Computed values

rutile SnO2, Sn-site vacancy complexed with Nb substituting for Sn, charge -2, spin 1/2, about C1 symmetry, nucleus: Sn with 6 O at 1.93 to 2.12 Å, 2.1 Å from the atom with the most spin
functional: PBEsol on HSE06 geometries
remark: the isotropic part lacks core polarization
a_iso(¹¹⁹Sn): 220 MHz
axial component b of the tin-119 hyperfine tensor (A∥ = A_iso + 2b): 4.57 MHz